Benchmark for cubic K2PtI6

Density: calculated: DFT-PBE 4.63 g/cm³; DFT-r2SCAN 4.798 g/cm³; r2SCAN+rVV10 5.02 g/cm³ | experiment: 4.963 g/cm³ (298 K)